DFT results

crystal	space group	method	valence-band separation Ev1 − Ev2 [eV]
PaS4Tl3	No. 65	r2SCAN+rVV10	0.82
C14H15BrClN3O3	No. 2	r2SCAN+rVV10	0.26